revPBE run on rhombohedral NiFeO3 (R32) finished: electronic DOS in a window of about ±0.2 eV centered on the Fermi energy = 0.630 states/eV per atom, highest spin magnetic moment among all atomic sites = 2.992 Bohr magnetons
DFT (PBE) run on orthorhombic WMo (Cmme) finished: electronic DOS in a window of about ±0.2 eV centered on the Fermi energy = 0.552 states/eV per atom, mean magnitude of the group velocity on the Fermi surface = 7.215 10⁵ m/s
DFT (PBEsol) run on rhombohedral CoNiSi4 (R-3m), (10-10) plane strained biaxially by -0.5% finished: electronic DOS in a window of about ±0.2 eV centered on the Fermi energy = 0.176 states/eV per atom, strain energy per atom = 0.639 meV/atom, average in-plane normal stress (+ tensile, − compressive) = -1.625 GPa
DFT (PBEsol) run on HfTi2Ni2Si3 (Pm), +3% biaxial strain in the (001) plane finished: electronic DOS in a window of about ±0.2 eV centered on the Fermi energy = 1.025 states/eV per atom, strain energy per atom = 5.887 meV/atom, average in-plane normal stress (+ tensile, − compressive) = 2.515 GPa
MS2 run on Ca2SnPBr3 (P4/mmm) (remark: doubtful: the k-mesh, or the interpolation on it, may be too coarse) finished: electronic DOS in a window of about ±0.2 eV centered on the Fermi energy = 0.103 states/eV per atom
LAK run on cubic Mo3Al (Fm-3m) finished: electronic DOS in a window of about ±0.2 eV centered on the Fermi energy = 0.830 states/eV per atom, mean magnitude of the group velocity on the Fermi surface = 4.236 10⁵ m/s
DFT (r2SCAN) run on monoclinic Ni2Cu3 (C2/m), ε_[100] = -3%, uniaxial (remark: doubtful: the average over energy may be far from the value at the Fermi level itself, and can even change the other way) finished: electronic DOS in a window of about ±0.2 eV centered on the Fermi energy = 0.725 states/eV per atom
PBEsol+D3(BJ) run on orthorhombic AlB3As4 (Imm2) (remark: doubtful) finished: electronic DOS in a window of about ±0.2 eV centered on the Fermi energy = 0.062 states/eV per atom
DFT (PBE) run on W3Ag (P2/m) finished: electronic DOS in a window of about ±0.2 eV centered on the Fermi energy = 0.652 states/eV per atom, modulus of rigidity (Hill average) = 72.15 GPa, E_Hill = 196.3 GPa, νH = 0.360, longitudinal sound velocity vl (polycrystalline) = 4.458 km s⁻¹, polycrystalline shear wave velocity = 2.082 km s⁻¹
DFT (PBEsol) run on hexagonal TaNbCN (P63mc), (0001) plane strained biaxially by -0.8% finished: electronic DOS in a window of about ±0.2 eV centered on the Fermi energy = 0.303 states/eV per atom, strain energy per atom = 2.608 meV/atom, average in-plane normal stress (+ tensile, − compressive) = -4.708 GPa
DFT (r2SCAN) run on GeInSbSe4 (R3m) finished: electronic DOS in a window of about ±0.2 eV centered on the Fermi energy = 0.326 states/eV per atom
DFT (r2SCAN) run on Sn2CSi (P-4m2) finished: electronic DOS in a window of about ±0.2 eV centered on the Fermi energy = 0.071 states/eV per atom
DFT (PBE) run on monoclinic TiPt2NiSi4 (Pm), (010) plane strained biaxially by +1% finished: electronic DOS in a window of about ±0.2 eV centered on the Fermi energy = 0.589 states/eV per atom, strain energy per atom = 1.709 meV/atom, average in-plane normal stress (+ tensile, − compressive) = 1.714 GPa
DFT (LDA) run on hexagonal ZrAl2 (P6/mmm) finished: electronic DOS in a window of about ±0.2 eV centered on the Fermi energy = 0.380 states/eV per atom, mean magnitude of the group velocity on the Fermi surface = 6.464 10⁵ m/s
vdW-DF-cx run on cubic CaY (Pm-3m), uniaxial [110] strain of -3%, laterally clamped finished: electronic DOS in a window of about ±0.2 eV centered on the Fermi energy = 1.542 states/eV per atom, mean magnitude of the group velocity on the Fermi surface = 2.483 10⁵ m/s, strain energy per atom = 5.542 meV/atom, uniaxial stress (+ tensile, − compressive) = -1.862 GPa
DFT (LDA) run on tetragonal CaHfNi2C2 (P-4m2), (001) plane strained biaxially by -1% finished: electronic DOS in a window of about ±0.2 eV centered on the Fermi energy = 0.432 states/eV per atom, strain energy per atom = 3.755 meV/atom, average in-plane normal stress (+ tensile, − compressive) = -4.414 GPa